(01-12) GaF3 with one additional GaF3 unit, added Ga atom (originally bonded to 6 F) carrying 2 OCH3 (the surface has 2 F fewer), in-plane supercell area: 2.01 nm2 by r²SCAN+rVV10 -> atoms-in-molecules (AIM) Bader charge of Ga 2.12 e, net Bader charge of all ligands -1.17 e, Ga atom outward displacement -0.01 Å, shortest gallium–surface bond length 1.96 Å, number of surface bonds retained by the Ga atom 3